Calculated properties

Within PET-OMat-S (machine-learned potential), AsCoMn [P4/nmm] is found to have a volume of 13.3 Å³ per atom.
FeCo2Ni [P-6m2] was studied in DFT (r2SCAN), where its net moment equals 1.74 μB per atom.
NaVP2S7 [C2] was studied in hybrid DFT (HSE06), where its largest spin moment on one atom equals 1.894 μB.
Within rev-vdW-DF2, HfMoSe2Te2 [P-6m2] is found to have a density of 7.650 g/cm³, a mean distance to the nearest neighbour of 2.710 Å, a lattice constant a of 3.597 Å, a lattice constant c of 13.32 Å and a mean distance from the Hf site to its 6 nearest neighbours of 2.679 Å.
Within WC, HfSiC2 [P63mc] (at 5 GPa) is found to have a calculated band gap of 0.97 eV.
Within HSE06@PBE, A-type Y2O3 [P-3m1] (+3% shear strain between [11-20] and [0001]) is found to have a calculated band gap of 5.95 eV. Experimentally, unstrained Y2O3 (Ia-3) has a band gap of 5.6 eV (approximate value).
C$_{2}$HfW [P4/mmm] was studied in DFT-PBEsol, where its density equals 14.50 g/cm³, its mean distance to the nearest neighbour equals 2.218 Å, its lattice constant a equals 3.158 Å, its lattice constant c equals 4.436 Å and its mean distance from the W site to its 6 nearest neighbours equals 2.228 Å.
Suzuki phase Cl$_{8}$MnNa$_{6}$ was studied in PBE0, where its calculated band gap equals 5.96 eV.
Within mBJ, HfMgO$_{6}$Sc$_{2}$ [P-3m1] (same cell size and shape as MgAl$_{2}$HfO$_{6}$) is found to have a hole mass (harmonic mean over directions) of 4.015 m_e.
Within PBE0@PBE, CsF$_{6}$RbSn [P3m1] (under biaxial strain of +1% in the (10-10) plane) is found to have a calculated band gap of 8.59 eV.
O$_{5}$Ta$_{2}$ [C2/m] was studied in DFT-PBE, where its mean electron mass equals 0.76 electron masses.
Within PBE+D3(BJ), S$_{2}$V [P-3m1] is found to have a density of states within about 0.2 eV of the Fermi level of 0.685 states/eV per atom and a mean Fermi velocity of 3.406 10⁵ m/s.